DFT results

Compound & Space group & System & Method & Remark & Result \\
\hline
oxygen vacancy in amorphous In–Zn–O (In:Zn = 1:5) & - & n = 23 electron-trap sites, EF = E_CBM & HSE06 (relaxed in HSE06) & a learned potential made the glass; not checked against measurements & percentage of sites whose stable charge state is +2 87 %; percentage of sites whose stable charge state is 0 13 % \\
a-InGaZnO4 cooled at a rate of 270 × 10¹² K/s & - & O atom (bonded to 2 Ga and 1 Zn at 1.84 to 2.03 Å), defect-free quenched configuration #6 & LAK on r2SCAN geometries & such values missed their lab check; a learned potential made the glass & ¹⁷O quadrupolar coupling constant C_Q 4.98 MHz \\
Al-doped tetragonal (P42/nmc) Hf0.5Zr0.5O2 with Al on 6.25% of cation sites and compensating vacancies on 1.56% of O sites & - & 0% biaxial strain relative to the polar phase's (111) plane, lowest-energy orientation for this phase, one Hf15Zr15Al2O63 SQS cell & r2SCAN+rVV10 & the tetragonal cell is distorted, and is tetragonal only on average & ECN of Al 4.0; average length of bonds to Al 1.810 Å; ECN of Hf 6.2; average length of bonds to Hf 2.118 Å; ECN of Zr 6.6; average length of bonds to Zr 2.152 Å \\
Si0.5Ge0.5(100)-(2×1), with one H on each dimer atom & - & band of the bend of GeH bonded to two Ge and Si (mixed with the bend of GeH bonded to Ge and two Si; 2 modes per cell), 1.2 nm² cell & r2SCAN+rVV10 & one random arrangement of the alloy & lowest harmonic normal-mode frequency within the band 553 1/cm; harmonic vibrational frequency of the band's highest mode 565 1/cm \\
cubic boron arsenide & - & P_i center, q = -1, without phonon-carrier scattering & r2SCAN + T-matrix and Boltzmann transport & this method missed its lab check on dopants that give free carriers & phonon thermal conductivity at 300 K and a defect density of 1 × 10¹⁷ cm⁻³ 1410 W m⁻¹ K⁻¹; 300 K lattice thermal conductivity at a defect density of 1E18 cm-3 1120 W m⁻¹ K⁻¹; lattice thermal conductivity κl (300 K, 1e19 defects/cm³) 445 W m⁻¹ K⁻¹; kph (300 K, defect conc. 1e20 cm⁻³) 128 W m⁻¹ K⁻¹; 300 K lattice thermal conductivity at a defect density of 1E21 cm-3 52.7 W m⁻¹ K⁻¹ \\
amorphous 1:1:2 indium-gallium-zinc oxide & - & O atom (neighbours Zn at 1.98 Å (which has 4 O), In at 2.13 Å (4 O), In at 2.26 Å (6 O), In at 2.34 Å (5 O); 2.13 Å from the defect) at an O vacancy holding one H (charge 0; as H on metal; the missing O was bonded to 1 In, 1 Ga and 2 Zn; nearest metals Zn at 1.9 Å, Ga at 2.0 Å, In at 2.1 Å, Zn at 2.3 Å and Zn at 3.4 Å) & HSE06 on r2SCAN geometries & not checked against measurements; a learned potential made the glass; it may ionize in a larger cell; this form is never the stable one in HSE06 & ¹⁷O isotropic hyperfine coupling constant -66.6 MHz; ¹⁷O hyperfine tensor eigenvalue closest to zero -54.3 MHz; ¹⁷O hyperfine coupling Ayy (intermediate-magnitude principal value) -54.5 MHz; ¹⁷O hyperfine tensor eigenvalue of greatest magnitude -91.1 MHz \\
HfNiSi & Pnma & r2SCAN structure, axes b < a < c & DFT (PBEsol) & - & resistivity–mean free path product for transport along a, constant-λ approximation 112 ×10⁻¹⁶ Ω m²; product of bulk resistivity and electron mean free path for current along b, with constant mean free path 90.4 ×10⁻¹⁶ Ω m²; ρλ along the c axis at constant λ 97.8 ×10⁻¹⁶ Ω m²; ρ×λ figure of merit (constant mean free path, from the isotropic average of the conductivity tensor) 99.2 ×10⁻¹⁶ Ω m² \\
the reaction CH2CNHC* → CH2CNC* + H* on Ni(111) & - & - & r2SCAN+rVV10//rev-vdW-DF2 & not checked against measurements & reaction energy for separately adsorbed reactants and products -0.09 eV \\
SrTiO3-based perovskite alloy with 1 La on the Sr sublattice and 1 Al on the Ti sublattice per 4 formula units & - & lowest-energy configuration found, (110) film under 0% biaxial strain, space group P1, pseudocubic axes with a ≤ b & DFT-LDA & not checked against measurements; for one orientation of the dopants; omits the quantum motion that keeps real SrTiO3 non-polar; includes local shifts around the defects & avg. Ti polar shift ∥ a 0.003 Å; b component of the average Ti polar displacement 0.012 Å; mean Ti polar displacement along the c axis 0.005 Å \\
the reaction Al(CH3)3F* → Al(CH3)2F* + CH3* on Al-terminated RuAl(100) & - & - & rev-vdW-DF2 & this method puts whole depositions too far uphill & reaction energy for separately adsorbed reactants and products -0.18 eV \\
Hf0.5Zr0.5O2:Ti (Pca2₁, Ti on 6.25% of cation sites) & - & +3% biaxial strain relative to the polar phase's (111) plane, lowest-energy orientation for this phase, one Hf15Zr15Ti2O64 SQS cell & r2SCAN+rVV10 & not checked against measurements & smallest of the three pseudocubic lattice parameters 5.084 Å; intermediate pseudocubic lattice parameter 5.090 Å; largest of the three pseudocubic cell lengths 5.331 Å \\
amorphous 5:1:3 indium-gallium-zinc oxide & - & O atom (bonded to 2 In, 1 Ga and 1 Zn; 2.48 Å from the defect) at interstitial H (charge -1; as H on metal; nearest metals In at 1.8 Å, Zn at 1.9 Å, In at 2.7 Å, Zn at 2.8 Å and Zn at 3.6 Å) & LAK on r2SCAN geometries & such values missed their lab check; a learned potential made the glass; usually not the lowest form at this charge & ¹⁷O quadrupolar coupling constant C_Q -2.72 MHz \\
ruthenium & No. 225 & Te_Ru at the (111) CTB & DFT (r2SCAN) & not checked against measurements; the reference site may not be converged & E_seg at the site nearest the fault plane, negative for binding 0.457 eV; minimum segregation energy among sites near the fault, negative if attractive 0.009 eV \\
amorphous In-Ga-Zn oxide (In:Ga:Zn = 2:3:1) & - & Ga atom (with a share of the trapped electrons; neighbours O at 1.90, 1.93 and 1.98 Å; nearest metal Ga at 2.40 Å; 2.52 Å from the defect) at interstitial H (charge -1; as a hydroxyl; nearest metals Zn at 2.5 Å, Ga at 2.5 Å, Ga at 2.6 Å, Ga at 2.8 Å and Ga at 3.2 Å) & LAK ΔSCF on r2SCAN geometries & not checked against measurements; a learned potential made the glass; metals trap two of the electrons, and in HSE06 such forms are almost never as stable as charge +1; without the cell's charged background, about 0.2 eV higher per unit of positive charge & Ga 2p core-level binding energy shift relative to the Ga average in the defect-free film -0.30 eV \\
ligand-exchange pathway from RhCl(CO)2 + Zn(C2H5)2 to Rh(C2H5)(CO)2 + Zn(C2H5)Cl in the gas phase & - & - & CCSD(T)//ωB97X-D3(BJ) & not checked against measurements & molar reaction enthalpy ΔrH at T = 298 K -95.2 kJ mol⁻¹ \\
sphalerite-type Al0.67Sc0.33N with Gd occupying 16.7% of the cation sublattice & - & zero pressure, one Al24Sc16Gd8N48 SQS & DFT-LDA & not checked against measurements & a-axis length 4.640 Å \\
N on O's site in amorphous In-Ga-Zn oxide (In:Ga:Zn = 3:1:2) & - & at an O site originally bonded to Ga at 1.95 Å, In at 2.08 Å, In at 2.19 Å, In at 2.27 Å & hybrid DFT (HSE06) & a learned potential made the glass; not checked against measurements, and a related check on crystals missed; one site in one model & O-vacancy filling reaction energy vs. ½N2 (q_empty = 0, q_filled = -1, EF at CBM, favorable below zero) 0.88 eV; O-vacancy filling reaction energy vs. ½N2 (q_empty = +2, q_filled = -1, EF at CBM, favorable below zero) -0.42 eV \\
bare TiN(100) & - & Si atom (in H9NSi3; bonded to 2 H and N, and to N of the surface) of reacted trisilylamine (rearranged), coverage 0.86 per nm² & PBEsol ΔSCF on r2SCAN+rVV10 geometries & its lab check passed, but had no case like this; other products may be lower & BE(Si 2p3/2) relative to the Fermi edge with single-line experimental calibration 101.69 eV \\
gaseous RuHF3⁻ & - & quartet, anion of: trifluorohydridoruthenium & ωB97X-D3(BJ) & - & maximum F-Ru-H angle 158 degrees \\
a-In-Zn-O (cation ratio In:Zn = 2:1) & - & O atom (bonded to 2 In and 2 Zn at 1.89 to 2.19 Å), defect-free quenched configuration #2 & DFT (r2SCAN) & such values missed their lab check; a learned potential made the glass & ¹⁷O quadrupolar coupling constant C_Q 2.52 MHz; EFG asymmetry parameter η 0.09 \\
gas-phase reaction Hf(iPr)(OMe)3 → HfH(OMe)3 + propene & - & - & ωB97M(2)//PBE0-D3(BJ) & not checked against measurements & ΔH(298 K) of reaction 101.5 kJ mol⁻¹ \\
otherwise clean Ge(111)-2×2 with adatoms & - & reaction Cl* + H* → HCl(g) (recombinative desorption) at an adatom and the nearest rest atom (Ge-Cl and Ge-H), A = 1.66 nm² per surface cell & r2SCAN+rVV10 & not checked against measurements & reaction energy with products at infinite separation 1.46 eV; energy change of reaction up to the adsorbed products 1.16 eV; desorption energy E_des (gaseous product) 0.30 eV \\
cobalt(II) iodide & No. 12 & - & RPBE//rev-vdW-DF2 & not checked against measurements; open d shells are described poorly without a U & enthalpy of formation (from solid Co and I₂ gas) 0.02 eV per atom \\
the gas-phase dissociative electron attachment e⁻ + ZnF(OH) → ZnF + OH⁻ & - & - & CCSD(T)//ωB97X-D3(BJ) & not checked against measurements & thermochemical threshold at 0 K 2.49 eV \\